Computed values

According to AM05, orthorhombic SnGe2SiO8 in Cmmm has a calculated energy gap of 2.0 eV.

At the N12 level, Rh4PtAl5 in P4/mmm shows a DOS within ~0.2 eV of E_F of 0.275 states/eV per atom.

At the HSE level, tetragonal RbLiZnS2 in I-4m2 shows a calculated energy gap of 3.7 eV.

According to GGA-PBEsol, CaSb2O6 in C2/m has an average high-frequency dielectric constant of 3.854 and a direction-averaged n(0) of 1.963.

According to HSE, trigonal Cu2GeTe3 (copper germanium telluride) in P31m has a calculated energy gap of 0.0 eV.

At the SCAN level, Ti4TaMo3Al2 in P4mm shows a DOS within ~0.2 eV of E_F of 0.762 states/eV per atom.

At the r²SCAN+D3(BJ) level, trigonal Nb4S3Se5 in P3m1 (-2.4% uniaxial strain along [1-100]) shows a V/N of 21 Å³/atom.

At the SevenNet-0 (machine-learned potential) level, trigonal ZnTiTeO6 in P312 shows a ΔH_f of -1.7 eV/atom.

According to OFR2, hexagonal Ti5C2N3 in P-6m2 has a V/N of 10 Å³/atom.

At the GGA-PBEsol level, tetragonal LaAg2Sn2 in I4/mmm (remark: without LO-TO splitting) shows a highest phonon wavenumber at q = 0 (without LO–TO splitting) of 199 cm-1.

According to rVV10, PtAuIn in Imma has a DOS within ~0.2 eV of E_F of 0.214 states/eV per atom.

According to rVV10, trigonal Hf3SSe4Te in P3m1 has a DOS within ~0.2 eV of E_F of 0.203 states/eV per atom, a Hill-averaged shear modulus G_H of 21.65 GPa, a Young's modulus (Voigt–Reuss–Hill average) of 53.66 GPa, a c11 of 101.6 GPa, a c12 of 20.29 GPa and a c13 of 12.57 GPa.

According to HISS, trigonal Pd2Ga3 in P-3m1 (remark: without LO-TO splitting) has a highest phonon wavenumber at q = 0 (without LO–TO splitting) of 218 cm-1.

At the r²SCAN level, cubic Cs2LaAgBr6 in Fm-3m shows a ΔH_f of -2.0 eV/atom.

According to r²SCAN, trigonal SrRu2O6 in P-31m (-3% biaxial strain in the (0001) plane) has a lowest zone-center optical phonon frequency (negative if imaginary) of 108.8 cm-1.

According to GGA-PBEsol, tetragonal LuCo2Ge2 in I4/mmm (-3% uniaxial strain along [001]) (remark: without LO-TO splitting) has a highest phonon wavenumber at q = 0 (without LO–TO splitting) of 320 cm-1.